First-principles data

PET-OMat-S (machine-learned potential) gives Hf2S (P-3m1) a maximum phonon frequency at Γ (simulation cell) of 355.8 cm-1. DFT-PBEsol gives Cd2SnSiP4 (I-4) (+1.2% biaxial strain in the (110) plane) (remark: doubtful) an average ε∞ of 12.06 and a n_avg (long-wavelength limit, mean over directions) of 3.473.